{"compound": "t-HfO2 (100) slab in vacuum (P42/nmc, 8 cation layers)", "system": "hkl in the 3.6 × 3.6 × 5.2 Å cell setting, 2 H2O/37 Å² adsorbed on each face", "method": "one-shot HSE06 on r2SCAN+rVV10 orbitals and geometries", "remark": "not checked against measurements", "formation energy relative to monoclinic P21/c bulk and gas-phase H2O at 0 K [meV per cation]": 193.8, "E_rel of the parent crystal (reference: bulk monoclinic P21/c) [meV per cation]": 155.5}
{"compound": "a free-standing (111) film of 2 cation layers cut from monoclinic (P21/c) ZrO2", "system": "with 4 H2O taken up on each face per 49 Å² cell", "method": "one-shot HSE06 on r2SCAN+rVV10 orbitals and geometries", "remark": "not checked against measurements", "formation energy relative to monoclinic P21/c bulk and gas-phase H2O at 0 K [meV per cation]": -55.3}
{"compound": "free-standing (111) slab of monoclinic (P21/c) Hf0.5Zr0.5O2 with 5 cation layers", "system": "5 H2O adsorbed on each side of the slab per 49 Å² cell, alternating Hf and Zr cation planes", "method": "LDA on r2SCAN+rVV10 geometries", "remark": "not checked against measurements", "formation energy relative to monoclinic P21/c bulk and gas-phase H2O at 0 K [meV per cation]": -291.1}